Within HSE06-D3(BJ)//r2SCAN+rVV10, the reaction F* + Hf(MeCp)2Me(OMe) → OMe* + Hf(MeCp)2MeF (Hf(MeCp)2Me(OMe) = methoxo(methyl)bis(methylcyclopentadienyl)hafnium) on a-Si3N4 with 4.3 F/nm² and 4.3 NH/nm² (slab cell with a surface area of 1.16 nm²) (remark: r2SCAN+rVV10 missed its lab check on barriers; a higher saddle may lie on the way; its edge-sharing tetrahedra may be unusually reactive; one patch of a glass that a learned potential made; the slab has a lower form) is found to have an activation barrier (from the adsorbed state) of 1.14 eV and a transition-state energy (relative to the separated reactants) of -0.04 eV.
Within rev-vdW-DF2//r2SCAN+rVV10, the reaction Ru(dmbd)(CO)2* + H2 → Ru(dmbd)(CO)(H2)* + CO on Si(100)-(2×1), with one H on each dimer atom, carrying the product of Ru(dmbd)(CO)3 → Ru(dmbd)(CO)2* + CO (slab cell with a surface area of 1.18 nm²) (remark: not checked against measurements; other bonds change too) is found to have an activation barrier (from the adsorbed state) of 1.91 eV, a transition-state energy (relative to the separated reactants) of 1.84 eV, a reaction energy (from the separated reactants to the adsorbed products) of 1.75 eV, a reaction energy (from the separated reactants to the separated products) of 1.99 eV and a desorption energy of the gaseous product of 0.23 eV.
Within RPBE//r2SCAN+rVV10, the reaction MoO2Br* + H2 → MoHOBr(OH)* on TiN(111), with a full layer of O in the places of the next N, and H on one O in three, carrying the product of O-H* + MoO2Br2 → O-MoO2Br* + HBr (0.93 nm² cell) (remark: not checked against measurements; a higher saddle may lie on the way; other bonds change too; the reference surface relaxed to a lower form) is found to have an activation barrier (from the adsorbed state) of 1.29 eV and a transition-state energy (relative to the separated reactants) of 1.32 eV.
Within optB88-vdW//r2SCAN+rVV10, the reaction Si(NCO)4 → Si(NCO)3* + NCO* on bare Ru(0001) (1.01 nm² cell) (remark: r2SCAN+rVV10 missed its lab check on barriers; a lower path may exist) is found to have an activation barrier (from the adsorbed state) of 1.05 eV and a transition-state energy (relative to the separated reactants) of -1.23 eV.
The reaction C6H4N3* + H2O → benzotriazole + OH* at a full inhibitor layer of benzotriazole (bound by benzotriazole + OH* → C6H4N3* + H2O; 4.2 per nm²) on amorphous HfO2 with 6.7 OH per nm² (1.19 nm² cell) was studied in rev-vdW-DF2//r2SCAN+rVV10 (remark: r2SCAN+rVV10 missed its lab check on layers' densities and losses; one patch of a glass that a learned potential made), where its activation barrier (from the adsorbed state) equals 0.20 eV, its transition-state energy (relative to the separated reactants) equals -0.72 eV, its reaction energy (from the separated reactants to the adsorbed products) equals -0.75 eV, its reaction energy (from the separated reactants to the separated products) equals 0.16 eV and its desorption energy of the gaseous product equals 0.91 eV.
Within r2SCAN+rVV10, the reaction Mo(CO)6 → Mo(CO)5* + CO on SiO2(101) in the α-cristobalite phase functionalized with Si-H groups at 4.9 nm⁻² (slab cell with a surface area of 1.63 nm²) (remark: this method missed its lab check on barriers; a lower path may exist; the saddle may be that of another motion) is found to have an activation barrier (from the adsorbed state) of 1.58 eV and a transition-state energy (relative to the separated reactants) of 1.17 eV.
Within optB88-vdW//r2SCAN+rVV10, the reaction MoOCl4 → MoCl4* + O* on Si0.5Ge0.5(100)-(2×1), with one H on each dimer atom (1.22 nm² cell) (remark: r2SCAN+rVV10 missed its lab check on barriers; a higher saddle may lie on the way; an electron probably moves on adsorption; one random arrangement of the alloy; other bonds change too) is found to have an activation barrier (from the adsorbed state) of 1.04 eV.
The reaction RuO4 → RuO4* (between the inhibitors) at a full inhibitor layer of thiophene (bound by thiophene → C4H3S* + ½ H2; 4.7 per nm²) on bare copper(111) (slab cell with a surface area of 1.48 nm²) was studied in r2SCAN+rVV10 (remark: not checked against measurements; the adsorbed precursor is ionized, so this holds only at about one per cell; the inhibitors move aside, over an unknown barrier; the top may be a constrained point on the way into the layer), where its activation barrier (from the adsorbed state) equals 0.40 eV.